DFT results

- HfO2 in Pca21, C on O's site next to Sc on Hf's site, charge 0, spin 1/2, on the O site with 3 Hf at a mean 2.10 Å, about C1 symmetry, nucleus: O with 2 Hf at 2.00 to 2.05 Å and 1 Sc at 2.31 Å, 2.86 Å from the atom with the most spin: DD-PBE0 on HSE06 geometries (remark: this charge is never the stable one; the electron may be partly the host's own) isotropic ¹⁷O hyperfine coupling a -8.28 MHz, axial ¹⁷O hyperfine coupling b (A∥ = a + 2b) -3.86 MHz, quadrupole coupling eQVzz/h of ¹⁷O 1.05 MHz, net spin on the atom (in its Voronoi cell) 0.028 electrons
- θ-Al2O3 in C2/m, N on O's site next to a vacancy of Al, charge -3, spin 1/2, on the Al site with 4 O at a mean 1.77 Å and the O site with 3 Al at a mean 1.83 Å, about Cs symmetry, nucleus: O with 4 Al at 1.80 to 2.03 Å, 2.46 Å from the atom with the most spin, mean of 2 alike: PBEsol on HSE06 geometries isotropic ¹⁷O hyperfine coupling a -15.0 MHz, axial ¹⁷O hyperfine coupling b (A∥ = a + 2b) -6.16 MHz, quadrupole coupling eQVzz/h of ¹⁷O 1.02 MHz, net spin on the atom (in its Voronoi cell) 0.035 electrons
- m-zirconia, point defect Ni_{Zr}, charge 0, spin 1, about C1 symmetry, nucleus: O with 3 Zr at 2.05 to 2.20 Å, 4.08 Å from the atom with the most spin: r2SCAN on HSE06 geometries (remark: a lower, rearranged state exists; in a test radical the isotropic part was over 25% off the all-electron value) isotropic ¹⁷O hyperfine coupling a -6.01 MHz, axial ¹⁷O hyperfine coupling b (A∥ = a + 2b) -4.82 MHz